LAK predicts that neutral $\mathrm{V_{Sn}}$ in rocksalt tin monoselenide in No. 225 (32-atom cell, Sn-rich) (remark: doubtful) has a defect formation energy of 0.73 eV.

DFT-HSE06 predicts that neutral $\mathrm{V_{Zr}}$ (site 1 of 2) in Zr$_{4}$InC$_{2}$Se in No. 187 (32-atom cell, from the pure elements) (remark: doubtful: it includes the strain energy of another functional's geometry) has a defect formation energy of 4.95 eV.

DFT-HSE06 predicts that neutral $\mathrm{V_{Bi}}$ (12-fold site) in Ba$_{2}$GeBi$_{5}$ in No. 107 (32-atom cell, from the pure elements) (remark: doubtful: it includes the strain energy of another functional's geometry) has a defect formation energy of 0.14 eV.

vdW-DF2 predicts that neutral $\mathrm{Bi_{Li}}$ in LiRuBi$_{2}$O$_{6}$ in No. 14 (40-atom cell, from the pure elements) (remark: not the ground state; doubtful: it includes the strain energy of another functional's geometry) has a defect formation energy of 5.29 eV.

r2SCAN+SOC gives neutral $\mathrm{Cu_{In}}$ in MgCuIn$_{4}$ in No. 140 (24-atom cell, from the pure elements) a defect formation energy of 0.66 eV.

DFT-r2SCAN gives neutral $\mathrm{Pd_{In}}$ in SrPd$_{4}$In in No. 216 (24-atom cell, from the pure elements) a defect formation energy of 1.29 eV.

GAM gives neutral $\mathrm{La_{Ir}}$ in SrLaIr in No. 156 (27-atom cell, from the pure elements) (remark: doubtful: it includes the strain energy of another functional's geometry) a defect formation energy of 1.59 eV.

DFT-PBEsol gives a neutral Fe-on-Si antisite in Nb5Fe4Si4 in I4/m (26-atom cell, from the pure elements) (remark: doubtful: the cells may be in different spin or electronic states, so their differences needn't come from the stated change) a defect formation energy of 2.40 eV.

DFT-r2SCAN predicts that neutral $\mathrm{Se_{P}}$ in Y$_{8}$GaP$_{3}$Se$_{4}$ in No. 166 (32-atom cell, from the pure elements) has a defect formation energy of -0.26 eV.

DFT-PBEsol predicts that neutral $\mathrm{V_{Ge}}$ (site 3 of 4) in ordered Sn$_{0.125}$Ge$_{0.75}$Si$_{0.125}$ in No. 38 (32-atom cell, from the pure elements) (remark: doubtful) has a defect formation energy of 2.51 eV.

DFT-r2SCAN predicts that a neutral Pt vacancy (site 1 of 3) in WPt5 in Cmmm (36-atom cell, Pt-rich) has a defect formation energy of 0.75 eV.

SevenNet-0 (machine-learned potential) gives neutral $\mathrm{Li_{i}}$ in MgHfTi$_{2}$O$_{7}$ in No. 5 (33-atom cell, from the pure elements) a defect formation energy of -0.90 eV.

DFT-HSE06 predicts that neutral $\mathrm{Tl_{Sn}}$ in TlSnCl$_{3}$ (thallium tin trichloride) in No. 148 (30-atom cell, from the pure elements) (remark: doubtful: it includes the strain energy of another functional's geometry) has a defect formation energy of 0.55 eV.

DFT-r2SCAN gives neutral $\mathrm{Ga_{i}}$ in In$_{4}$Ga$_{2}$AlAs$_{7}$ in No. 8 (42-atom cell, from the pure elements) a defect formation energy of 2.64 eV.

DFT-HSE06 gives a neutral Bi vacancy in CuSnBiSe3 in P21/m (24-atom cell, from the pure elements) (remark: doubtful: it includes the strain energy of another functional's geometry) a defect formation energy of 1.25 eV.

PET-OMat-S (machine-learned potential) gives neutral $\mathrm{V_{Al}}$ (site 3 of 5) in Ga$_{3}$Al$_{5}$P$_{4}$As$_{4}$ in No. 160 (48-atom cell, from the pure elements) a defect formation energy of 4.79 eV.

DFT (LDA) predicts that a neutral Ge interstitial in Sn4GeS4Se in Cm (30-atom cell, from the pure elements) (remark: doubtful: it includes the strain energy of another functional's geometry) has a defect formation energy of 1.73 eV.

DFT-r2SCAN predicts that neutral $\mathrm{Zn_{Sc}}$ (13-fold site) in YSc$_{2}$Zn in No. 99 (32-atom cell, from the pure elements) has a defect formation energy of 0.01 eV.

AM05 predicts that neutral $\mathrm{v_{O}}$ (2-fold site) in K$_{3}$ScV$_{2}$O$_{8}$ in No. 164 (42-atom cell, from the pure elements) (remark: doubtful: it includes the strain energy of another functional's geometry) has a defect formation energy of 5.38 eV.

PET-OMat-S (machine-learned potential) predicts that a neutral Sb-on-Au antisite in AuInSb in F-43m (48-atom cell, from the pure elements) has a defect formation energy of 0.79 eV.

rMS-RPBEl predicts that neutral $\mathrm{As_{In}}$ (next to 4 Sb) in InAlAsSb in No. 8 (32-atom cell, from the pure elements) (remark: doubtful: it includes the strain energy of another functional's geometry) has a defect formation energy of 1.04 eV.

DFT-PBEsol gives neutral $\mathrm{V_{Tl}}$ in NaTlS$_{3}$ in No. 8 (30-atom cell, from the pure elements) a defect formation energy of 1.15 eV.

DFT-PBEsol predicts that neutral $\mathrm{V_{N}}$ (site 3 of 8) in In$_{4}$GaAl$_{3}$N$_{8}$ in No. 8 (32-atom cell, from the pure elements) has a defect formation energy of 3.73 eV.

DFT-PBEsol gives neutral $\mathrm{In_{i}}$ in Ca$_{2}$RhIn$_{3}$ in No. 194 (36-atom cell, from the pure elements) (remark: doubtful: a label or description may not fit the structure that was computed) a defect formation energy of 1.70 eV.

DFT-r2SCAN gives a neutral Al-on-Bi antisite in AlBiO$_{4}$ in Cmmm (24-atom cell, from the pure elements) (remark: doubtful) a defect formation energy of -2.98 eV.

TPSS predicts that neutral $\mathrm{Sb_{In}}$ (site 1 of 3) in In$_{3}$Al$_{3}$P$_{5}$Sb in No. 8 (36-atom cell, from the pure elements) (remark: doubtful: it includes the strain energy of another functional's geometry) has a defect formation energy of 1.68 eV.

r2SCAN+rVV10 gives neutral $\mathrm{v_{Ru}}$ in MgVRu$_{2}$ in No. 123 (32-atom cell, from the pure elements) a defect formation energy of 2.03 eV.

DFT-HSE06 predicts that a neutral O interstitial in SrMnTeO6 in P312 (27-atom cell, from the pure elements) has a defect formation energy of 2.05 eV.

DFT-PBEsol predicts that neutral $\mathrm{V_{Pa}}$ in PaP$_{2}$ (protactinium diphosphide) in No. 129 (24-atom cell, P-rich) has a defect formation energy of 2.33 eV.

DFT-r2SCAN gives a neutral Ti-on-Al antisite (next to 6 Al, 3 Nb and 3 Ti) in Ti5NbAl2C4 in P3m1 (48-atom cell, from the pure elements) a defect formation energy of 1.10 eV.

r2SCAN+D3(BJ) predicts that neutral $\mathrm{B_{i}}$ in MgLa$_{2}$CBi in No. 123 (40-atom cell, from the pure elements) (remark: doubtful: it includes the strain energy of another functional's geometry) has a defect formation energy of 2.21 eV.

DFT-r2SCAN predicts that neutral $\mathrm{V_{Zn}}$ in ordered Mg$_{2.5}$Zn$_{0.5}$In in No. 12 (32-atom cell, from the pure elements) has a defect formation energy of 0.98 eV.